Task: estimate the PBEsol+U result for Sr₂InIrO₆ (No. 12).
Answer: high-frequency dielectric constant 8.80, ionic part of the relative permittivity 12.9, refr. index 2.97, refractive index anisotropy (Δn) 0.285, sub-bandgap reflectance 0.246 and electronic part of the polarisability (αel) 22.4 Å³ per formula unit

Q: What does r²SCAN give for Ba₂WMoO₈ (No. 82) (T/K = 600)?
A: The κ_lat is 1.3 W m-1 K-1, the isotopically pure lattice thermal conductivity is 1.3 W m-1 K-1, the lattice thermal conductivity including grain-boundary scattering (100 nm grains) is 1.1 W m-1 K-1, the thermal diffusivity α (lattice only) is 0.57 mm²/s, the volumetric heat capacity at constant volume is 2.26 MJ/(m³ K) and the anharmonic phonon linewidth as a percentage of phonon frequency (weighted by heat capacity) is 5.2.